Calculated properties

| formula | symmetry | system | functional | result |
|---|---|---|---|---|
| RbLiWO4 | P63 | - | GW (G₀W₀@HSE06) | theoretical smallest valence-to-conduction band gap at the same k-point 7.339 eV |
| TlPtPO₆ | P312 | - | MACE-MPA-0 (machine-learned potential) | bulk modulus B_0 111 GPa |
| InGaB₂As₄ | P1 | +1.5% (001) biaxial strain | r2SCAN50 | theoretical smallest valence-to-conduction band gap at the same k-point 2.783 eV |
| Hf₂CAs | P6₃/mmc | - | DFT-PBEsol | near-Fermi-level density of states (DOS, window half-width ≈ 0.2 eV) 0.565 states/eV per atom |